crystal; symmetry; functional; result
La3Ag4In7; C2/m; r2SCAN meta-GGA; "electrons per atom (filled shells, La 5d) 2.2; band centre from the Fermi level (filled shells, La 5d) -1.98 eV; electrons per atom (filled shells, La 4f) 0.1; band centre from the Fermi level (filled shells, La 4f) -1.41 eV; electrons per atom (filled shells, Ag 4d) 9.7; band centre from the Fermi level (filled shells, Ag 4d) -5.17 eV"
Ba2SiS8O28; P2_1/c; r2SCAN meta-GGA; "electrons per atom (filled shells, Ba 5p) 6.0; band centre from the valence band top (filled shells, Ba 5p) -9.92 eV; electrons per atom (filled shells, Si 3p) 1.0; band centre from the valence band top (filled shells, Si 3p) -8.60 eV; electrons per atom (filled shells, S 3p) 1.3; band centre from the valence band top (filled shells, S 3p) -6.57 eV"
CuRe2(NH3)4O8; P-1; r2SCAN+U+rVV10; "electrons per atom (filled shells, N 2p) 4.3; band centre from the valence band top (filled shells, N 2p) -5.62 eV; electrons per atom (filled shells, H 1s) 0.4; band centre from the valence band top (filled shells, H 1s) -6.94 eV"
YIr2Ga2; I4/mmm; r2SCAN meta-GGA; "electrons per atom (filled shells, Y 4d) 1.8; band centre from the Fermi level (filled shells, Y 4d) -3.09 eV; electrons per atom (filled shells, Ir 5d) 8.1; band centre from the Fermi level (filled shells, Ir 5d) -2.91 eV; electrons per atom (filled shells, Ga 4s) 1.1; band centre from the Fermi level (filled shells, Ga 4s) -7.28 eV"
Y3RhGa3Si2; P-62m; r2SCAN meta-GGA; "electrons per atom (filled shells, Y 4d) 2.2; band centre from the Fermi level (filled shells, Y 4d) -2.84 eV; electrons per atom (filled shells, Rh 4d) 8.3; band centre from the Fermi level (filled shells, Rh 4d) -2.90 eV; electrons per atom (filled shells, Ga 4s) 1.0; band centre from the Fermi level (filled shells, Ga 4s) -7.19 eV"
Ti6Ni7Zn16; Fm-3m; r2SCAN meta-GGA; "electrons per atom (filled shells, Ti 3d) 3.1; band centre from the Fermi level (filled shells, Ti 3d) -1.38 eV; electrons per atom (filled shells, Ni 3d) 9.0; band centre from the Fermi level (filled shells, Ni 3d) -1.86 eV; electrons per atom (filled shells, Zn 3d) 10; band centre from the Fermi level (filled shells, Zn 3d) -7.41 eV"
MgZnS2; R3m; r2SCAN meta-GGA; "electrons per atom (filled shells, Zn 3d) 10; band centre from the valence band top (filled shells, Zn 3d) -5.68 eV; electrons per atom (filled shells, S 3p) 5.4; band centre from the valence band top (filled shells, S 3p) -1.89 eV"
EuCr2As2; I4/mmm; r2SCAN meta-GGA; "electrons per atom (filled shells, Eu 5d) 1.6; electrons per atom (filled shells, Eu 4f) 6.8; band centre from the Fermi level (filled shells, Eu 4f) -0.46 eV; electrons per atom (filled shells, Cr 3d) 5.0; band centre from the Fermi level (filled shells, Cr 3d) -2.01 eV; electrons per atom (filled shells, As 4s) 1.5"
LaPdGeSi2; I4mm; r2SCAN meta-GGA; "electrons per atom (filled shells, La 5d) 2.1; band centre from the Fermi level (filled shells, La 5d) -3.40 eV; electrons per atom (filled shells, La 4f) 0.2; band centre from the Fermi level (filled shells, La 4f) -1.79 eV; electrons per atom (filled shells, Pd 4d) 9.2; band centre from the Fermi level (filled shells, Pd 4d) -4.57 eV"
Mn3Rh4Sn; I4/mmm; r2SCAN meta-GGA; "electrons per atom (filled shells, Sn 5p) 2.8; band centre from the Fermi level (filled shells, Sn 5p) -4.06 eV"
Rb3NpF6; P2_1/c; r2SCAN+U; "electrons per atom (filled shells, F 2p) 5.6; band centre from the valence band top (filled shells, F 2p) -5.62 eV"
SrCaMnTiO6; Pma2; r2SCAN+U; "electrons per atom (filled shells, Mn 3d) 4.8; band centre from the valence band top (filled shells, Mn 3d) -4.16 eV; electrons per atom (filled shells, Ti 3d) 1.9; band centre from the valence band top (filled shells, Ti 3d) -3.41 eV; electrons per atom (filled shells, O 2p) 5.1; band centre from the valence band top (filled shells, O 2p) -2.33 eV"
HgInAlTe4; I-4; r2SCAN+rVV10; "electrons per atom (filled shells, Te 5s) 1.8; band centre from the valence band top (filled shells, Te 5s) -10.80 eV; electrons per atom (filled shells, Te 5p) 4.5; band centre from the valence band top (filled shells, Te 5p) -2.19 eV"
Zr3IrAl3Si2; P-62m; r2SCAN meta-GGA; "electrons per atom (filled shells, Zr 4d) 3.2; band centre from the Fermi level (filled shells, Zr 4d) -2.59 eV; electrons per atom (filled shells, Ir 5d) 8.1; band centre from the Fermi level (filled shells, Ir 5d) -3.66 eV; electrons per atom (filled shells, Al 3p) 2.2; band centre from the Fermi level (filled shells, Al 3p) -4.27 eV"
Rb3SrNp2O9; P3m1; r2SCAN+U; "electrons per atom (filled shells, O 2p) 4.7; band centre from the valence band top (filled shells, O 2p) -1.74 eV"
K4InI5; R-3m; r2SCAN+rVV10; "electrons per atom (filled shells, K 3p) 6.0; band centre from the valence band top (filled shells, K 3p) -13.26 eV; electrons per atom (filled shells, In 5s) 2.0; band centre from the valence band top (filled shells, In 5s) -2.44 eV; electrons per atom (filled shells, In 5p) 0.9; electrons per atom (filled shells, I 5p) 5.6"
ScNiGe3; Cmmm; r2SCAN meta-GGA; "electrons per atom (filled shells, Sc 3d) 1.9; band centre from the Fermi level (filled shells, Sc 3d) -2.16 eV; electrons per atom (filled shells, Ni 3d) 8.9; band centre from the Fermi level (filled shells, Ni 3d) -2.84 eV; electrons per atom (filled shells, Ge 4s) 1.4; band centre from the Fermi level (filled shells, Ge 4s) -9.38 eV"
AuSCl5; P21/c; r2SCAN+rVV10; "electrons per atom (filled shells, Au 5d) 9.1; band centre from the valence band top (filled shells, Au 5d) -3.65 eV; electrons per atom (filled shells, S 3p) 3.5; electrons per atom (filled shells, Cl 3p) 5.2; band centre from the valence band top (filled shells, Cl 3p) -1.88 eV"
Ca3MgNi14; R3m; r2SCAN meta-GGA; "electrons per atom (filled shells, Ni 3d) 8.9; band centre from the Fermi level (filled shells, Ni 3d) -1.90 eV"
Fe2Nb2O7; C2/m; r2SCAN+U; "electrons per atom (filled shells, Fe 3d) 6.1; band centre from the valence band top (filled shells, Fe 3d) -3.49 eV; electrons per atom (filled shells, Nb 4d) 2.6; band centre from the valence band top (filled shells, Nb 4d) -5.36 eV; electrons per atom (filled shells, O 2p) 4.9; band centre from the valence band top (filled shells, O 2p) -4.17 eV"
EuNi2Sb2; I4/mmm; r2SCAN meta-GGA; "electrons per atom (filled shells, Eu 5d) 1.8; electrons per atom (filled shells, Eu 4f) 6.8; band centre from the Fermi level (filled shells, Eu 4f) -0.37 eV; electrons per atom (filled shells, Ni 3d) 9.0; band centre from the Fermi level (filled shells, Ni 3d) -1.84 eV; electrons per atom (filled shells, Sb 5s) 1.5"
K4Ti4OBr12; C2/m; r2SCAN+U+rVV10; "electrons per atom (filled shells, K 3p) 6.0; band centre from the valence band top (filled shells, K 3p) -13.78 eV; electrons per atom (filled shells, Ti 3d) 2.5; band centre from the valence band top (filled shells, Ti 3d) -1.96 eV; electrons per atom (filled shells, O 2p) 5.0; band centre from the valence band top (filled shells, O 2p) -5.44 eV"
SrGeIrO5; C2/c; r2SCAN meta-GGA; "electrons per atom (filled shells, O 2p) 5.0; band centre from the Fermi level (filled shells, O 2p) -4.44 eV"
C4H8BrNO2; P2_12_12_1; r2SCAN+rVV10; "electrons per atom (filled shells, N 2p) 3.9; band centre from the valence band top (filled shells, N 2p) -7.55 eV; electrons per atom (filled shells, Br 4p) 5.7; band centre from the valence band top (filled shells, Br 4p) -0.27 eV"
Sr2ScUO6; P2_1/c; r2SCAN+U; "electrons per atom (filled shells, O 2p) 4.9; band centre from the valence band top (filled shells, O 2p) -2.92 eV"
Sc(OH)Br2·5H2O; P-1; r2SCAN+rVV10; "electrons per atom (filled shells, Sc 3d) 1.1; band centre from the valence band top (filled shells, Sc 3d) -3.87 eV; electrons per atom (filled shells, O 2p) 5.0; band centre from the valence band top (filled shells, O 2p) -4.39 eV; electrons per atom (filled shells, H 1s) 0.4; band centre from the valence band top (filled shells, H 1s) -7.21 eV"
Ca4Ni3CoSi8O24; P2; r2SCAN+U; "electrons per atom (filled shells, Ni 3d) 8.2; band centre from the valence band top (filled shells, Ni 3d) -2.58 eV; electrons per atom (filled shells, Co 3d) 7.2; band centre from the valence band top (filled shells, Co 3d) -2.12 eV; electrons per atom (filled shells, Si 3p) 0.9; band centre from the valence band top (filled shells, Si 3p) -5.49 eV"
Ca2Pd4GaSn3; P-4m2; r2SCAN meta-GGA; "electrons per atom (filled shells, Pd 4d) 9.4; band centre from the Fermi level (filled shells, Pd 4d) -3.39 eV; electrons per atom (filled shells, Ga 4s) 1.3; band centre from the Fermi level (filled shells, Ga 4s) -6.28 eV; electrons per atom (filled shells, Ga 4p) 2.3; band centre from the Fermi level (filled shells, Ga 4p) -2.90 eV"
La2NiBeI; P-6m2; r2SCAN+rVV10; "electrons per atom (filled shells, La 5d) 2.2; band centre from the Fermi level (filled shells, La 5d) -2.09 eV; electrons per atom (filled shells, La 4f) 0.2; band centre from the Fermi level (filled shells, La 4f) -1.62 eV; electrons per atom (filled shells, Ni 3d) 8.8; band centre from the Fermi level (filled shells, Ni 3d) -2.04 eV"
YPSe4; P21/c; r2SCAN+rVV10; "electrons per atom (filled shells, Y 4d) 1.7; electrons per atom (filled shells, P 3p) 2.9; electrons per atom (filled shells, Se 4p) 4.4; band centre from the valence band top (filled shells, Se 4p) -2.22 eV"
Yb2CuGe4O12; P-1; r2SCAN+U; "electrons per atom (filled shells, Ge 4s) 0.5; band centre from the valence band top (filled shells, Ge 4s) -7.48 eV; electrons per atom (filled shells, Ge 4p) 1.0; band centre from the valence band top (filled shells, Ge 4p) -4.39 eV; electrons per atom (filled shells, O 2p) 5.0; band centre from the valence band top (filled shells, O 2p) -2.64 eV"
Eu3CdO; Pm-3m; r2SCAN+rVV10; "electrons per atom (filled shells, Eu 5d) 1.5; band centre from the Fermi level (filled shells, Eu 5d) -1.91 eV; electrons per atom (filled shells, Eu 4f) 6.8; band centre from the Fermi level (filled shells, Eu 4f) -0.39 eV; electrons per atom (filled shells, Cd 4d) 9.9; band centre from the Fermi level (filled shells, Cd 4d) -8.63 eV"